Computed values

PtAl<sub>8</sub> [I4/mmm] / r²SCAN / DOS(E<sub>F</sub>) (with SOC): 0.40 per eV per atom / cohesive energy including spin-orbit coupling: 3.99 eV per atom
CuMg<sub>2</sub>Se<sub>3</sub> [P6<sub>3</sub>/mcm] / r²SCAN / shear modulus μ: 21.8 GPa / Young modulus: 58.5 GPa / lateral contraction ratio ν: 0.34 / density: 4.55 g/cc / K: 61.5 GPa / A<sub>U</sub>: 0.46
LaMn<sub>3</sub>Ge<sub>2</sub> [P6<sub>3</sub>/mmc] / r²SCAN / Mn–Ge nearest-neighbor distance: 2.55 Å / shortest Mn–Mn distance: 2.69 Å / La–Ge nearest-neighbor distance: 3.18 Å
Cs<sub>3</sub>VO<sub>2</sub>(SO<sub>4</sub>)<sub>2</sub> [P2/c] / HSE06 / theoretical band gap: 4.9 eV
Rb2HfI4Br2 [I4/mmm] / r2SCAN+rVV10 / energy above the convex hull: 8 meV per atom / energy of cohesion: 3.44 eV per atom / density: 4.82 g/cc / formation energy per atom including spin-orbit coupling: -1.529 eV per atom
Sr<sub>3</sub>Fe<sub>2</sub>IrO<sub>9</sub> [C2/m] / r2SCAN+U / energy offset ΔE to the next same-spin valence band: 0.00 eV
Sr4ZnFe3O12 [Im-3m] / r2SCAN+U / lightness (L*): 58 / CIELAB red-green coordinate a*: 4 / b*: -18 / chroma (C*<sub>ab</sub>): 19
B19 AuCd [Pmma] / r²SCAN / incompressibility: 104 GPa
Ba4CdIn [P4/mmm] / r²SCAN / magnetization M: 0.0 μB per atom
La2Rh4BiSb3 [P-4m2] / r²SCAN / density of states at the Fermi level: 0.55 per eV per atom
LaCuGe [P63/mmc] / r²SCAN / average imaginary part of the interband relative permittivity (800–2500 nm): 23
Cs<sub>2</sub>AgPmI<sub>6</sub> [P-3m1] / r2SCAN+rVV10 / DOS effective mass m<sub>d</sub>* of the conduction band: 1.6 m0 / conduction band effective density of states N<sub>c</sub> at room temperature: 5.1e+19 per cm³ / energy separation to the next conduction band: 0.33 eV / m<sub>h</sub>*: 1.7 m0 / density-of-states mass m<sub>d</sub>* for holes: 6.9 m0 / effective valence band density of states (300 K): 4.6e+20 per cm³
Zr<sub>3</sub>Fe<sub>8</sub>Sn [R3m] / r²SCAN / Sn 5p orbital occupancy per atom: 3.2 / normalized first moment of the occupied Sn 5p projected density of states about E<sub>F</sub>: -3.62 eV
Tl<sub>9</sub>SmTe<sub>6</sub> [I4/m] / r2SCAN+rVV10 shifted to the HSE06 gap (remark: 4f levels left out) / theoretical excess of the optical onset over the energy gap: 0.68 eV / direct-transition absorption onset at α = 10 × 10⁴ cm⁻¹: 1.68 eV / direct absorption coefficient at 589 nm: 44 per μm / limiting efficiency of a 0.5-micrometre-thick solar cell based on the direct absorption spectrum: 13.9 %
Y<sub>3</sub>Ir<sub>2</sub>Sn<sub>4</sub> [C2/m] / r²SCAN / DOS(E<sub>F</sub>) (with SOC): 0.40 per eV per atom
ordered W<sub>0.75</sub>Mo<sub>0.25</sub>SeS [P-6m2] / r2SCAN+rVV10 / theoretical band gap: 0.6 eV
RbAg<sub>2</sub>Br<sub>4</sub> [P4<sub>2</sub>/mmc] / r2SCAN+rVV10 / Rb 4p orbital occupancy per atom: 6.0 / normalized first moment of the occupied Rb 4p projected density of states about E<sub>F</sub>: -10.19 eV / Ag 4d orbital occupancy per atom: 9.8 / normalized first moment of the occupied Ag 4d projected density of states about E<sub>F</sub>: -3.24 eV / Br 4p orbital occupancy per atom: 5.5 / normalized first moment of the occupied Br 4p projected density of states about E<sub>F</sub>: -2.49 eV
C30H22N2 [P-1] / r2SCAN+rVV10 / theoretical smallest direct band-gap energy E<sub>g</sub>,dir: 2.33 eV
C<sub>24</sub>H<sub>28</sub>N<sub>2</sub> [P-1] / r2SCAN+rVV10 shifted to the HSE06 gap / n(0): 1.84 / electronic part of the relative permittivity (ε<sub>el</sub>): 3.39 / 589 nm refractive index: 1.97 / long-wavelength Δn: 0.458 / birefringence Δn at 589 nm: 0.590 / direct-transition absorption onset at α = 1 × 10⁴ cm⁻¹: 2.52 eV
Pb2Mn2CrO9 [P-1] / r2SCAN+U / mean atoms-in-molecules (AIM) basin volume for Pb: 20.8 Å3 / mean atoms-in-molecules (AIM) basin volume for Mn: 6.8 Å3 / mean atoms-in-molecules (AIM) basin volume for Cr: 7.1 Å3 / mean atoms-in-molecules (AIM) basin volume for O: 13.5 Å3
IrAg3I2F6 [C2/m, no. 12] / r²SCAN / magnetization M: 0.0 μB per atom
La<sub>4</sub>As<sub>2</sub>PSe [P2/m] / r2SCAN+rVV10 / bare Drude plasma energy: 3.33 eV / position of the lowest plasmon resonance: 1.05 eV / optical transparency window width ΔE above the plasmon: 0.38 eV / total solar absorptance of an opaque surface: 67 % / luminous transmittance T<sub>lum</sub> for a 10 nm thin film: 50 % / spectral width of the hyperbolic regime: 0.00 eV
Ti<sub>6</sub>RhCu [I4/mmm] / r²SCAN / incompressibility: 138 GPa
FePt<sub>6</sub>Ga [P4/mmm] / r²SCAN / bulk resistivity times mean free path along the axis where the product is largest: 14.6 ×10⁻¹⁶ Ω m²